Computed values

compound & symmetry & case & functional & remark & result \\
\hline
orthorhombic Sc$_2$TaCo & Imm2, No. 44 & biaxially strained by +1% in the (010) plane & AM05 & - & DOS within ~0.2 eV of E$_F$ 0.932 states/eV per atom; Fermi velocity averaged over the Fermi surface 2.523 10⁵ m/s \\
trigonal GeP$_2$O$_6$F$_2$ & P-3, No. 147 & - & LDA & - & m$_e$* 1.16 mₑ \\
YMn2C2 & I4/mmm & opposite spins on successive (100) layers & TASK & - & calculated energy gap 0.00 eV \\
cubic HfCoCu$_4$ & F-43m, No. 216 & - & r2SCAN & - & magnetic moment per atom 0.21 μB/atom \\
Co7Ni5 & Pmm2 & +2% uniaxial strain along [001] & HISS & - & calculated energy gap 0.00 eV \\
tetragonal Ba$_4$Hf$_3$SnO$_{12}$ & P4/mmm, No. 123 & - & PBEsol & - & calculated direct gap E$_g$,dir 3.051 eV \\
Ti6RuCu & I4/mmm & - & r2SCAN & doubtful: the average over energy may be far from the value at the Fermi level itself, and can even change the other way & DOS within ~0.2 eV of E$_F$ 0.959 states/eV per atom \\
UHg2 & P6/mmm & +2.4% biaxial strain in the (0001) plane & LDA & - & magnetic moment per atom 1.02 μB/atom \\
Na2SeO4 & Cmcm & -0.75% uniaxial strain along [010] & r2SCAN & - & longest O–neighbour distance in the first coordination sphere 1.664 angstrom; ⟨ε$_⊥$⟩ 0.153 % \\
tetragonal Sc$_4$In$_3$N$_7$ & I4/mmm, No. 139 & biaxially strained by +1% in the (001) plane & PET-MAD-S 1.6 (machine-learned potential) & - & volume 12.0 Å^3/atom \\
cubic PtN$_2$ & Pa-3, No. 205 & biaxially strained by -1% in the (111) plane & N12 & - & hole eff. mass (directional harmonic avg.) 0.271 mₑ; E$_{strained}$ − E$_{unstrained}$ 3.333 meV atom⁻¹; ⟨σ$_∥$⟩ (tension positive) -5.524 GPa \\
AgCu2Sn4 & C2/m & - & PET-OMat-S (machine-learned potential) & - & volume 21.7 Å^3/atom \\
orthorhombic ordered Sn$_{0.5}$Si$_{0.5}$N & Ima2, No. 46 & under 10 GPa & GW (G0W0 from r2SCAN) & - & calculated energy gap 0.66 eV \\
C22H24S2 & P-1 & - & HSE06+D3 & - & m$_e$* 4.16 mₑ \\
Zr5Tl & Cmmm & - & r2SCAN-L & - & DOS within ~0.2 eV of E$_F$ 1.180 states/eV per atom \\
orthorhombic Ca$_2$OS & Pmmn, No. 59 & - & HSE06 & - & calculated direct gap E$_g$,dir 3.530 eV \\
monoclinic Ba$_4$PtSI$_2$ & P2/m, No. 10 & - & MACE-MPA-0 (machine-learned potential) & - & isotropic shear modulus μ (Hill approximation) 10.79 GPa; Young's modulus (Voigt–Reuss–Hill average) 27.54 GPa; VRH Poisson's ratio 0.276; longitudinal sound speed in the polycrystalline material 2.544 km s⁻¹; transverse elastic wave velocity in the polycrystal 1.416 km s⁻¹; θ$_D$ from elastic constants 137.6 K \\
HgGaTe2 & I4/mcm & - & HSE06 & doubtful: it includes the strain energy of another functional's geometry & enthalpy of formation -0.16 eV per atom \\
TiS2 & P42/mnm & - & PBEsol & - & DOS within ~0.2 eV of E$_F$ 0.135 states/eV per atom \\
tetragonal La$_2$Cu$_3$Al$_4$Ge & P-4m2, No. 115 & - & PBEsol & - & enthalpy of formation -0.45 eV per atom \\
cubic CdAg$_3$ & Pm-3m, No. 221 & - & r2SCAN & - & enthalpy of formation -0.05 eV per atom \\
monoclinic C$_6$H$_4$ClNO & P2$_1$, No. 4 & under 1.5 GPa & r2SCAN+D3(BJ) & - & calculated direct gap E$_g$,dir 1.087 eV \\
tetragonal SiS$_2$ & I4/mcm, No. 140 & - & PBEsol+D3(BJ) & doubtful: it relaxed to a cell whose proportions differ from the given one's by over 8% & m$_e$* 0.61 mₑ \\
NbPd2Au & R-3m & on the lattice of VPd2Au & PBEsol & - & c$_{13}$ 186.2 GPa; c$_{33}$ 461.8 GPa; c$_{44}$ 74.74 GPa; VRH Poisson's ratio 0.380; longitudinal sound speed in the polycrystalline material 5.066 km s⁻¹; transverse elastic wave velocity in the polycrystal 2.233 km s⁻¹ \\
cubic VFe$_3$ & Pm-3m, No. 221 & - & PBEsol & doubtful & c$_{12}$ 208.7 GPa; c$_{44}$ 168.3 GPa; maximum local spin moment 1.074 Bohr magnetons; VRH Poisson's ratio 0.309; longitudinal sound speed in the polycrystalline material 6.769 km s⁻¹; transverse elastic wave velocity in the polycrystal 3.556 km s⁻¹ \\
rhombohedral CdAl$_4$Sb$_4$Se & R3m, No. 160 & +1.2% [11-20] uniaxial strain & PBEsol & - & m$_e$* 0.10 mₑ \\
monoclinic Ge$_2$Bi$_2$S$_5$ & Cm, No. 8 & - & HSE06 & - & enthalpy of formation -0.22 eV per atom \\
monoclinic Hf$_2$TiS$_4$Se$_2$ & Cm, No. 8 & ε$_{biax}$ = +1% in the (001) plane, all other strains zero & rev-vdW-DF2 & - & calculated energy gap 0.23 eV \\
trigonal PbCdTe$_2$ & P3m1, No. 156 & - & MACE-MPA-0 (machine-learned potential) & - & lowest optical-branch frequency at the BZ center (negative for an imaginary mode) 17.94 1/cm \\
tetragonal BaPb$_3$S$_4$ & P4/mmm, No. 123 & - & r2SCAN & - & m$_e$* 0.20 mₑ \\
triclinic C$_6$H$_4$F$_4$Br$_2$P$_2$ & P-1, No. 2 & - & PBEsol+D3(BJ) & - & calculated energy gap 2.90 eV \\
rhombohedral LaClAt$_2$ & R3m, No. 160 & - & PET-MAD-S 1.6+D3(BJ) (machine-learned potential) & - & volume 39.4 Å^3/atom \\